compound  space group  system  method  remark  substitutional energy [eV]
Ti4NbNi3Ge4  #6  Au incorporated on the Ni sublattice (AuNi) (3-fold site), 1 out of 6  r²SCAN  -  0.57
MnCO3  #13  B incorporated on the C sublattice (BC), 1 out of 6  GGA-PBEsol  not the ground state  -2.53
Hf3GeCN  P-3m1  As substituting for Ge, 1 in 6  HSE  doubtful: it includes the strain energy of another functional's geometry  -0.21
Ca4IrO6  #167  Ba incorporated on the Ca sublattice (BaCa) (6-fold site), 1 out of 16  TM  doubtful: it includes the strain energy of another functional's geometry  1.97
NiB  #63  Al incorporated on the Ni sublattice (AlNi), 1 out of 12  LDA  doubtful: it includes the strain energy of another functional's geometry  1.47
GeBi2Te4  R-3m  Re substituting for Bi, 1 in 8  rVV10  doubtful  2.75
YGe2NbO8  #119  Ga incorporated on the Ge sublattice (GaGe) (site 1 of 2), 1 out of 8  PET-OMat-S+D3(BJ) (machine-learned potential)  -  0.70
Y3SnTe2  #15  I incorporated on the Te sublattice (ITe) (site 2 of 2), 1 out of 12  optB88-vdW  doubtful: it includes the strain energy of another functional's geometry  0.97
Ti2IrPdCu2Al2  P-4m2  Li substituting for Pd, 1 in 4  r²SCAN+rVV10  -  1.95
Sr3Zr2RuO9  #123  Y incorporated on the Sr sublattice (YSr) (site 1 of 2), 1 out of 6  HSE  -  -0.49
Pd4Cu3As  #139  Ge incorporated on the As sublattice (GeAs), 1 out of 4  PET-OMat-S (machine-learned potential)  -  -0.58
Hg2Ge2P3As  #5  N incorporated on the P sublattice (NP) (site 2 of 2), 1 out of 12  SevenNet-l3i5 (machine-learned potential)  -  1.12
MgPtTe  #216  I incorporated on the Te sublattice (ITe), 1 out of 8  PET-OMat-S (machine-learned potential)  -  0.92
alpha-Bi2Se3  -  Gd incorporated on the Bi sublattice (GdBi), 1 out of 14  SevenNet-0+D3(BJ) (machine-learned potential)  -  -3.56
scheelite-type BaWO4  #88  Ca incorporated on the Ba sublattice (CaBa), 1 out of 4  LDA  doubtful: it includes the strain energy of another functional's geometry  0.36
YbCuSb  #194  Zn incorporated on the Cu sublattice (ZnCu), 1 out of 8  GGA-PBEsol  -  0.41
L12 VPd3  -  Bi incorporated on the vanadium sublattice (Bi_V), 1 out of 8  PET-OMat-S (machine-learned potential)  not the ground state  0.31
alpha-Sr2VO4  #139  Pt incorporated on the vanadium sublattice (Pt_V), 1 out of 5  MS-B86bl  doubtful: it includes the strain energy of another functional's geometry  6.08
1T-TiSe2  -  Ca incorporated on the Ti sublattice (CaTi), 1 out of 9  r²SCAN  doubtful: it includes the strain energy of another functional's geometry  1.21
InSiTe3  #162  Al incorporated on the Te sublattice (AlTe), 1 out of 18  HSE  doubtful: it includes the strain energy of another functional's geometry  1.91
LiSr3IrO6  #167  Ru incorporated on the Ir sublattice (RuIr), 1 out of 4  TM  doubtful: it includes the strain energy of another functional's geometry  -0.97
ZrSn4S7Se3  #156  I incorporated on the Se sublattice (ISe) (site 1 of 3), 1 out of 9  SevenNet-0+D3(BJ) (machine-learned potential)  -  -0.48
HfSnS4  #12  Cl incorporated on the S sublattice (ClS) (next to 2 Hf and 1 Sn), 1 out of 24  HSE06+D3(BJ)  -  -0.84
WRh3  #194  Cr incorporated on the Rh sublattice (CrRh), 1 out of 18  r²SCAN+rVV10  doubtful: it includes the strain energy of another functional's geometry  0.73